r2SCAN+rVV10 gives w-AlN:Lu with Lu at 8.33% of cation sites ((0001) film with εxx = εyy = -2% in the film plane, one Al44Lu4N48 SQS supercell, all dipoles reversed together via the layered hexagonal structure) (remark: not checked against measurements) a barrier height for polarization switching of 568.0 meV per formula unit, an energy difference between the reversed and initial states at fixed dopant positions of 0.3 meV per formula unit and a spontaneous polarization Ps (half the switched charge along c) of 138.4 μC/cm2.
DFT-r2SCAN predicts that polar orthorhombic (Pca21) ZrO2 with Al on 6.25% of the cation sites and compensating vacancies on 1.56% of the O sites ((111)-oriented film at +1% epitaxial strain, biaxial, one Zr30Al2O63 special quasirandom structure, uniform switching in which polar layers become spacers and vice versa) (remark: not checked against measurements) has a barrier height for polarization switching of 25.0 meV per formula unit, an energy difference between the reversed and initial states at fixed dopant positions of 22.9 meV per formula unit and a spontaneous polarization Ps (half the switched charge along c) of 34.4 μC/cm2.
DFT-r2SCAN predicts that polar orthorhombic (Pca21) Hf0.5Zr0.5O2 with La on 6.25% of the cation sites and compensating vacancies on 1.56% of the O sites ((001) layer, -1% biaxial strain, one quasi-random Hf15Zr15La2O63 structure, lowest polarization-inversion path found with no constraint on the path, 32 formula units) (remark: not checked against measurements) has a barrier height for polarization switching of 39.3 meV per formula unit.
HSE06 on r2SCAN+rVV10 geometries gives O-deficient orthorhombic Pca2_1 HfO2 with uncompensated vacancies on 3.12% of the O sites (no applied stress, Hf32O62 supercell, polarization reversed uniformly by way of the tetragonal phase) (remark: not checked against measurements) a barrier height for polarization switching of 74.2 meV per formula unit.